Calculated properties

We ran HSE on a 2D sheet of VTe2 (biaxially strained in plane by +2%) and found that its largest single-site spin moment (m_max) is 1.756 Bohr magnetons.

We ran PBE0 on SrAl2TiO6 (R32) (at a pressure of 3 GPa) and found that its calculated smallest valence-to-conduction band gap at the same k-point is 4.004 eV.

When AlB2-type YB2 is calculated with LAK, the N(E) within ~0.2 eV of E_F is 0.271 states/eV per atom and the average v_F is 6.616 10⁵ m/s.

We ran r²SCAN on TaTiNb2Cu4 (P4mm) and found that its N(E) within ~0.2 eV of E_F is 0.720 states/eV per atom.

When a 2D sheet of Sb2Se3 is calculated with GGA-PBEsol, the calculated band gap is 0.5 eV.

When HoGdPd8C2 (P6/mmm) is calculated with PBE+U, the formation energy from the elements is -0.2 eV/atom.

When MnFeCo2Pt2Ni2 (P4/mmm) (under biaxial strain of +1.2% in the (001) plane) is calculated with GGA-PBE, the lattice parameter a is 3.821 angstrom, the unit-cell edge length c is 13.89 angstrom, the ρ is 12.05 g/cc, the mean NN distance is 2.522 angstrom, the shortest Mn–X distance (X in the first shell) is 2.529 angstrom and the maximum distance from Mn to its first-shell neighbors is 2.702 angstrom.

We ran GGA-PBE on alpha-MnSO4 (under biaxial strain of -0.75% in the (100) plane) and found that its maximum distance from S to its first-shell neighbors is 1.512 angstrom and its ε_zz (z normal to the (100) plane) is 0.474 %.

We ran GFN1-xTB (tight binding) on CaF2-type NiSi2 (+2% strain along the [111] axis, no transverse cell relaxation) and found that its E(ε) − E(0) is 1.751 meV/atom and its applied uniaxial stress (σ > 0 for tension) is 1.869 GPa.

We ran GLLB-SC on Sr2SnS4 (Ama2) (remark: doubtful) and found that its directionally averaged hole effective mass (harmonic mean) is 0.921 m₀.

When CdHg3STe3 (Pmm2) is calculated with Stillinger-Weber (force field), the bulk modulus B_0 is 48 GPa.

When TaSe2 (P63/mmc) is calculated with r2SCAN+rVV10, the min. optical phonon freq. at Γ (imag. as negative) is 17.42 cm^-1.

When ilmenite-type MnSnO3 (R-3) is calculated with GGA-PBEsol, the largest single-site spin moment (m_max) is 4.397 Bohr magnetons.

When NaAsTe2 (P4/mbm) (at a pressure of 3 GPa) is calculated with PET-OMat-S (machine-learned potential), the volume per atom is 25 A^3/atom.

When GdRu3Si2 (P6/mmm) is calculated with GGA-PBEsol, the formation energy from the elements is -0.7 eV/atom.

When Mg2Zn3O5 (Imm2) (+2% axial strain in the [100] direction) is calculated with mBJ, the calculated band gap is 3.2 eV. In the lab, Zn0.6Mg0.4O (alloy, wurtzite, P63mc) shows an optical gap of 4.35 eV (film, 298 K, direct-gap plot, excitonic edge, barrier layer, optical transmittance).